Relaxed structures from a DFT study of one Cd atom on free-standing monolayer h-BN with a four-atom hole (one N and its three neighbours) whose 6 rim atoms are replaced by O

They can include metastable forms and reference structures, such as a clean host or a free molecule. Learned potentials proposed many of the starting structures, and made any amorphous part.

A slab (B33CdN29O6), relaxed in r2SCAN+rVV10:
69
Lattice="14.9964 0 0 -7.4982 12.9873 0 0 0 14" pbc="T T F"
N 7.497 0.002 5.881
B 3.712 0.67 5.869
B 6.242 0.72 5.877
B 8.752 0.72 5.877
B 11.281 0.669 5.868
N 3.683 2.127 5.868
N 11.311 2.127 5.869
N 6.232 2.162 5.872
N 8.762 2.162 5.873
O -1.201 2.257 5.86
O 1.199 2.257 5.859
B -0.001 2.929 5.864
B 2.435 2.882 5.868
B 4.959 2.864 5.871
B 7.497 2.883 5.873
B 10.035 2.864 5.873
B 12.559 2.882 5.869
N -2.492 4.328 5.875
N 2.49 4.328 5.873
N 4.988 4.317 5.871
N 7.497 4.329 5.871
N 10.006 4.317 5.874
N -0.001 4.362 5.872
B 3.744 5.047 5.876
B 11.25 5.046 5.878
B -1.253 5.066 5.879
B 1.251 5.066 5.878
B 6.245 5.052 5.871
B 8.749 5.052 5.873
N -1.252 6.502 5.886
N 1.25 6.502 5.885
N 3.75 6.493 5.879
N 6.253 6.508 5.871
N 8.741 6.508 5.872
N 11.244 6.493 5.881
B -2.502 7.214 5.886
B -0.001 7.219 5.888
B 2.499 7.214 5.884
B 4.999 7.221 5.875
B 9.995 7.22 5.877
B 7.497 7.259 5.87
N -4.997 8.666 5.874
N -2.494 8.653 5.887
N -0.001 8.658 5.889
N 2.492 8.653 5.885
N 4.994 8.666 5.872
N 7.497 8.733 5.866
B -3.738 9.37 5.879
B -1.248 9.378 5.888
B 1.245 9.378 5.888
B 3.735 9.37 5.877
B 6.22 9.436 5.865
B 8.774 9.436 5.866
O -6.145 10.819 5.856
N -3.722 10.806 5.873
N -1.243 10.82 5.886
N 1.241 10.82 5.885
N 3.719 10.806 5.872
O 6.142 10.819 5.853
B -4.963 11.523 5.863
B -2.486 11.538 5.879
B -0.001 11.546 5.885
B 2.484 11.538 5.878
B 4.96 11.522 5.861
O -4.945 12.898 5.859
O 4.942 12.898 5.858
N -2.506 12.981 5.874
N 2.503 12.98 5.874
Cd 7.495 12.983 8.147
